## a-InGaZnO₄ (cooling rate 270 K/ps), O atom (bonded to 1 Ga and 2 Zn; 2.51 Å from the defect) at an O vacancy (charge +2; the missing O was bonded to 1 In, 1 Ga and 1 Zn; nearest metals In at 1.9 Å, Zn at 2.0 Å, Ga at 2.5 Å, Ga at 3.1 Å and Ga at 3.3 Å)
HSE06 on r2SCAN geometries results
remark: such values missed their lab check; a learned potential made the glass
C_Q(¹⁷O): 4.70 MHz

## OH-terminated amorphous SiO₂ (4.1 OH nm⁻²), reaction O-H* + Hf(NEtMe)4 → O-Hf(NEtMe)3* + HNEtMe (Hf(NEtMe)4 = tetrakis(ethylmethylamido)hafnium) at a full inhibitor layer of trimethoxy(propyl)silane (bound by Si(nPr)(OMe)3 + H* → SiC5H13O2* + CH4O; 2.8 per nm²), less one molecule per cell,, 1.45 nm² cell, gas at 10 Pa
transition-state theory on ωB97M-V//r2SCAN+rVV10 results
remark: not checked against measurements; from a constrained structure, not a true saddle; one patch of a glass that a learned potential made; the slab has a lower form; with estimated vibrations
log10 of the back-reaction rate constant in s⁻¹ at 250 °C: 3.3
log10 of the reactive sticking coefficient at 250 °C: -2.2